Simulation summary

crystal	space group	functional	mean electron effective mass [electron masses]
NaCu3O2	#3	HISS	1.12
MgCd2STe2	#5	TASK	0.18
Li2TlCl3	#71	DFT (LDA)	0.56
CaMg2Te3	#71	vdW-DF	0.34